Simulation summary

Q: What does ωB97M-V/SMD//B3LYP-D4 give for the oxidative attack of aqueous H2O2, together with HCl, on the Ge–Si bond of the SiGe model cluster GeH(OH)2-SiH3 (3 further explicit waters, etchant at 1 mol/L, its parts already together, multistep oxidation) (remark: this method missed its lab check; no saddle was found, so a constrained structure stands in for it)?
A: The electronic energy of the germanium–silicon bond cleavage transition state (TS2) referenced to the infinitely separated reactants is 2.2 kJ/mol.

Q: What does r2SCAN with HSE06 band edges give for interstitial Co in Ga3AlP4 (P-43m) (an ordered alloy, in the growth that favours it most, with chemical potentials relative to the elements of -0.33 eV for Co) (remark: a lower state may be missing; an unsure finite-size correction; not checked against measurements)?
A: The defect formation energy at the valence band maximum (q = +3) is 1.98 eV.

Q: What does HSE06 hybrid DFT give for a nearest-neighbor Si_{C}–F_{i} pair in 4H-SiC (#186) (4H polytype, charge 0, spin 1/2, on the hexagonal site of C, about Cs symmetry, nucleus: C with 4 Si at 1.86 to 1.90 Å, 3.17 Å from the atom with the most spin) (remark: this charge is never the stable one)?
A: The carbon-13 contact hyperfine coupling is 21.0 MHz, the ¹³C anisotropic hyperfine parameter b (A∥ = a + 2b) is 6.34 MHz, the Voronoi atomic spin population ρ is 0.060 electrons, the site-projected net spin of s character (PAW sphere) is 0.004 electrons and the p contribution to the site's PAW-sphere spin magnetisation is 0.032 electrons.

Q: What does r2SCAN meta-GGA give for Mo migration by the interstitial mechanism in zinc-blende GaP (F-43m) (path: the lowest for long-range travel, charge 0) (remark: a change of spin could lower the barrier; not checked against measurements)?
A: The lowest principal value of the migration dipole tensor, P_saddle − ⟨P_ground⟩ with the ground state averaged over its orientations (positive when it dilates the lattice) is 3.6 eV, the intermediate principal value of the saddle-point elastic dipole tensor relative to the orientation-averaged ground state (positive = expansive) is 11.7 eV and the max. principal value of the migration dipole tensor, transition state minus orientational average of the ground state (> 0 for expansion) is 12.8 eV.

Q: What does r2SCAN meta-GGA give for ZrO2 (#14) (baddeleyite structure, axes a < b < c, β = 99°, in tension along [010], other stresses relaxed)?
A: The ΔV/V_0 at 11.2% tensile strain is 3.6 %, the ΔV/V_0 at 11.6% tensile strain is 4.0 % and the ΔV/V_0 at 11.9% tensile strain is 4.9 %.

Q: What does detailed balance with unit sticking on r2SCAN+rVV10//rev-vdW-DF2 give for Al(N(CH3)2)2Cl adsorbed on Al/Cu-terminated η2-CuAl(001) (axes b < c < a) (remark: the same calculation in rev-vdW-DF2 missed its lab check on binding energies)?
A: The lg(k_des/s⁻¹) at T = 200 °C is -14.9, the lg(k_des/s⁻¹) at T = 300 °C is -8.8 and the lg(k_des/s⁻¹) at T = 400 °C is -4.6.

Task: estimate the optB88-vdW on rev-vdW-DF2 geometries result for an ordered monolayer of the amine C10H6F17N (R-NH2 → RNH2*, R = 1H,1H,2H,2H-perfluorodecyl) on pristine (111) facet of Au (3.43 molecules per nm², 1 per cell) (remark: not checked against measurements; noisy by about 0.05 eV; without the herringbone reconstruction).
Answer: substrate work function before coating 5.49 eV

Task: estimate the r2SCAN+rVV10 result for the band of the wag of BH2 bonded to Si and Sn (one mode per cell) at the reacting site after the step BH3(g) → BH2* + H* (at the two atoms of one dimer (bare Si and bare Sn)) on clean (2 × 1) Si(001) surface (2.4 nm² cell) (remark: not checked against measurements; the product may have lower forms).
Answer: integrated IR absorption intensity per cell, polarised along the surface normal 0.0 km/mol

Task: estimate the PBEsol ΔSCF on r2SCAN+rVV10 geometries result for a C atom (in C2H6Ga; bonded to 3 H and Ga; one of 2 alike) of reacted GaMe3 (split into C2H6Ga (on O) and CH3O (with O from the slab, with no bond to the surface)) on clean Cu2O(111) surface (coverage 0.81 per nm²) (remark: not checked against measurements; another termination may be more stable; the surface is metastable, as it has a lower form; includes a rearrangement of the slab; other products may be lower).
Answer: C 1s XPS chemical shift vs. gas-phase Ga(CH3)3 (C bonded to 3 H and Ga) -0.90 eV

Q: What does r2SCAN on HSE06 geometries give for Mo_{Al} in α-Al2O3 (#167) (charge +2, spin 1/2, about C1 symmetry, nucleus: O with 3 Al at 1.89 to 2.07 Å and 1 Mo at 2.02 Å, 2.02 Å from the atom with the most spin)?
A: The quadrupolar coupling constant χ of oxygen-17 is 2.97 MHz and the Voronoi atomic spin population ρ is 0.043 electrons.

Task: estimate the r2SCAN-D4/SMD//B3LYP-D4 result for H3PO4-assisted hydrolysis of the Si–O bond in SiF3-OZr(OH)3 (zirconium silicate cluster model) in aqueous solution (3 further explicit waters, etchant at 1 mol/L, an alternative to the lowest path found, associative path) (remark: this method missed its lab check; the metal has fewer neighbors than in many solids, so may react far more easily than its film; the metal may hold too few waters; forms with a further bridge, which can be much lower, were left out).
Answer: largest free energy barrier at 25 °C measured from the reactants or any preceding minimum 44.9 kJ/mol

Q: What does DD-PBE0 on HSE06 geometries give for a nearest-neighbor Hf_{Si}–P_{Si} pair in beta-Si3N4 (#176) (charge 0, spin 1/2, about C1 symmetry, nucleus: P with 4 N at 1.57 to 1.67 Å, part of the defect, 3.07 Å from the atom with the most spin) (remark: this charge is never the stable one; the isotropic part lacks core polarization)?
A: The ³¹P isotropic hyperfine interaction a_iso is 279 MHz and the axial hyperfine parameter b of phosphorus-31 (with A∥ = a + 2b) is 11.8 MHz.

Task: estimate the optB88-vdW//rev-vdW-DF2 result for the splitting of surface-bound HCHO into surface-bound HCO and H on the molybdenum (110) surface already carrying 2.3 ethylcyclopentadienyl ligands per square nanometer (1.75 nm² cell) (remark: the same calculation in rev-vdW-DF2 missed its lab check on clean surfaces' barriers; the clean surface's cell may differ in width).
Answer: transition-state energy relative to that on the clean surface, both referenced to the gas phase 0.29 eV

Task: estimate the r2SCAN+rVV10//rev-vdW-DF2 result for the reaction AlH(CH3)2* → Al(CH3)2* + H* on Al/Sc-terminated Al3Sc(111) precovered with 4.3 N(CH3)2 per nm² (1.16 nm² cell) (remark: the same calculation in rev-vdW-DF2 missed its lab check on clean surfaces' barriers; any barrier to entering the layer is left out).
Answer: transition-state energy referenced to the vapor-phase reactant -1.53 eV

Q: What does r2SCAN with a full core hole give for an O atom (neighbours Ga at 1.84 Å (which has 4 O), Ga at 1.87 Å (4 O), Zn at 2.00 Å (4 O), In at 2.34 Å (5 O)) in a-InGaZnO (In:Ga:Zn = 1:4:1) (defect-free, quenched sample 5, 1 eV broadening, energy scale calibrated to ZnO's measured peak) (remark: such values missed their lab check; a learned potential made the glass)?
A: The O K-edge onset energy (σ = 0.25 Mb) is 533.01 eV, the center of gravity of the O K-edge absorption from 528 to 548 eV is 538.93 eV, the O K-edge XAS peak position (1st of 2 peaks) is 534.2 eV and the E_peak (O K-edge XAS, 2nd of 2 peaks) is 536.1 eV.

Task: estimate the r2SCAN meta-GGA result for MgZnO2 (Pmc21) with Sb on 6.25% of the Zn sites (1.3×10²¹ cm⁻³) (ordered alloy, periodic array of neutral dopants, at the undoped r2SCAN lattice, site symmetry m, no spin-orbit coupling) (remark: not checked against measurements; another form is close in energy, and other methods may prefer it).
Answer: Ω_cell × rms electron–dopant matrix element M_kk′ for k and k′ 0.74 Å⁻¹ apart at 1.26 eV from the band edge 240 eV Å³

Q: What does ωB97M-V//ωB97X-D3(BJ) give for the gas-phase protolysis MoHCp(CO)3 + HCOOH → MoH(HCOO)(CO)3 + CpH?
A: The κ_Eckart (highest TS, 100 °C) is 3.8, the κ_Eckart (highest TS, 200 °C) is 2.2, the κ_Eckart (highest TS, 300 °C) is 1.7 and the κ_Eckart (highest TS, 400 °C) is 1.5.

Q: What does ωB97M-V/SMD//B3LYP-D4 with 12 explicit outer waters give for [Au(C2H3N3)(OH)](aq) + C2H2N3⁻(aq) ⇌ [Au(C2H2N3)2]⁻(aq) + H2O (ligand, in any protonation state: 1,2,4-triazole) (remark: this method missed its lab check; the method's mean absolute error on like measurements is 2.5 log units)?
A: The lg K for complex formation at 25 °C is 12.8 and the standard molar Gibbs energy of reaction at 25 °C is -73.0 kJ/mol.

Task: estimate the ωB97M-V//ωB97X-D3(BJ) result for the gas-phase ion-pair formation e⁻ + Si(GeH3)(NMe2)3 → Si(GeH3)(NMe2)2⁻ + NMe2⁺ (rearranged) + e⁻ (remark: not checked against measurements).
Answer: thermochemical threshold at 0 K 8.35 eV

Q: What does LC-ωPBE-D3(BJ)/SMD//B3LYP-D4 give for the aqueous cleavage of the Si-N bond of Si(SiH3)2(NH2)-NHSiH3 (a cluster model of silicon-rich nitride) by water (3 further explicit waters, in pure water, associative path) (remark: this method missed its lab check; ωB97M-V's Si-N barriers are far below those from measured etch rates)?
A: The largest free energy barrier at 25 °C measured from the reactants or any preceding minimum is 72.5 kJ/mol and the common logarithm of the transition-state theory (TST) rate per bond per second in pure water at 25 °C is 0.1.

Task: estimate the LAK on r2SCAN geometries result for an In atom (bonded to 5 O; to 6 O without the defect; 2.42 Å from the defect) at an O vacancy (charge +2; the missing O was bonded to 3 In; nearest metals In at 2.2 Å, In at 2.4 Å, In at 2.6 Å, In at 3.0 Å and In at 3.4 Å) in amorphous In2O3 (remark: such values missed their lab check, which had only other elements; a learned potential made the glass).
Answer: ¹¹⁵In NMR quadrupolar coupling parameter C_Q 229 MHz

Q: What does r2SCAN+rVV10 give for the reaction C3H8(g) → CH(CH3)2* + H* (dissociative adsorption; CH(CH3)2 goes to the Ga atom and H to the N atom) at two bonded surface atoms (bare Ga and bare N) on clean GaN(11-20) (1.14 nm² cell) (remark: this method missed its lab check on barriers; a lower path may exist)?
A: The ΔE‡ relative to the adsorbed reactants is 1.63 eV, the relative energy of the TS (separated reactants = 0) is 1.12 eV, the reverse activation energy is 2.01 eV and the maximum cumulative rise in energy from any state to a later one on the reaction profile, net of any dips is 1.63 eV.

Q: What does DFT (PBEsol) give for the band of the O-H stretch of weakly hydrogen-bonded OH bonded to Si (one mode per cell) at the reacting site before the step O-SiMe3* + SiH2(NEt2)2 → O-SiH2(NEt2)* + SiMe3(NEt2) (earlier: SiMe3(NMe2) binds at O-H and loses NMe2 as HNMe2) on α-cristobalite SiO2(101) with 4.9 single silanols per nm² (1.6 nm² cell) (remark: such values missed their lab check in r2SCAN+rVV10)?
A: The ω_harm is 3491 cm-1.

Q: What does HSE06 on r2SCAN geometries give for an O atom (bonded to 4 Zn; 3.64 Å from the defect) at an O vacancy holding one H (charge +1; as H on metal; the missing O was bonded to 1 Ga and 3 Zn; nearest metals Ga at 1.7 Å, Zn at 2.2 Å, Zn at 2.3 Å, Zn at 2.6 Å and Zn at 3.4 Å) in amorphous Ga-Zn oxide (Ga:Zn = 1:2) (remark: such values missed their lab check; a learned potential made the glass)?
A: The ¹⁷O QCC (C_Q) is 2.41 MHz.

Q: What does r2SCAN+rVV10//rev-vdW-DF2 give for HCHO adsorbed on Rh(100) (remark: the same calculation in rev-vdW-DF2 missed its lab check)?
A: The energy of adsorption (negative = exothermic) is -1.85 eV and the formation energy E_f with respect to gaseous CH4, H2O and H2 is 0.76 eV.

Q: What does r2SCAN+rVV10 give for the band of the rock of CH3 bonded to C (the highest in wavenumber of 4 such; one mode per cell) at the reacting site after the step AlMe2(OiPr) → AlMe(OiPr)* + Me* on pristine Ru(0001) slab (1.0 nm² cell) (remark: not checked against measurements; the product may have lower forms)?
A: The integrated IR absorption intensity per cell, polarised along the surface normal is 1.6 km/mol.

Q: What does HSE06 hybrid DFT give for Sn on Ge's site next to a vacancy of Si in zinc-blende SiGe (F-43m) (an ordered alloy, charge -1, spin 1/2, about Cs symmetry, nucleus: Si with 4 Ge at 2.40 to 2.46 Å, 4.54 Å from the atom with the most spin) (remark: sensitive to the k-mesh; the isotropic part lacks core polarization)?
A: The Si-29 contact hyperfine constant is 5.75 MHz and the b(²⁹Si) (A∥ = a + 2b) is 1.03 MHz.

Q: What does RPBE ΔSCF on r2SCAN+rVV10 geometries give for an F atom (bonded to C; one of 3 alike) of intact adsorbed CF3I on pristine copper (111) substrate (coverage 1.14 per nm²) (remark: its lab check passed, but had no case like this; a charge-transfer final state, so the main line may lie higher)?
A: The binding energy of the F 1s photoemission line (zero at the Fermi level, calibrated using one measured line) is 687.49 eV.

Task: estimate the HSE06 + one-dimensional multiphonon theory result for a vacancy of O next to interstitial H in monoclinic HfO2 (P21/c) (on the O site with 3 Hf neighbours at a mean 2.08 Å, net spin 1 μB at charge +2 and 0 μB at charge +1, in a metastable form at charge +2) (remark: one charge is never the lowest (negative U); the pair isn't bound at some charges; the host also self-traps holes; such values missed their lab check badly, and real capture can be far faster).
Answer: direct multiphonon hole capture cross-section at room temperature, charge state +1 1.3e-18 cm², direct multiphonon hole capture cross-section at 150 K, charge state +1 2.7e-21 cm², direct multiphonon hole capture cross-section at 450 K, charge state +1 1.6e-17 cm², C_p (300 K, direct multiphonon capture, defect charge q = +1 before capture) 8.7e-12 cm³/s and E_a of the hole-capture cross-section σ_p(T) around 300 K (initial charge state q = +1) 0.18 eV

Q: What does r2SCAN meta-GGA give for Ta substituting for Co at the coincidence interface of Si-terminated CoSi2(111) with N-terminated WC-type TaN(0001) (one solute atom per 0.86 nm², matched at 7:12 surface cells, rotated by 10.9°, TaN strained by -2.2% and -2.2%) (remark: this method missed its lab check; an idealized interface, with no sites tried inside the TaN; may depend strongly on the coverage; a lower structure may exist; the clean interface may be only metastable; the conductor would break within itself first; the fracture surfaces are metastable)?
A: The Rice-Wang ΔW_sep per solute, solute retained on the cleaved TaN surface (< 0 embrittling) is -0.27 eV and the W_sep(segregated) − W_sep(clean) per unit area, solute on the TaN fracture surface is -0.05 J/m2.

Task: estimate the DFT (PBEsol) result for diffusion of the pair of substitutional Mn and a vacancy on Rh sites along the Σ3 (111)[1-10] symmetric tilt grain boundary in CsCl-type RhAl (remark: not checked against measurements).
Answer: segregation energy relative to the same defect in bulk RhAl (negative = favourable) 0.00 eV

Q: What does ωB97M-V/SMD//B3LYP-D4 with 12 explicit outer waters give for aqueous [Cu(C7H5O3)(OH)]⁻ (linear, singlet, ligand bound by 1 carboxyl O, protonated at phenolic O; ligand, in any protonation state: salicylate)?
A: The sum of IAO charges on the outer-shell water molecules is -0.34 e.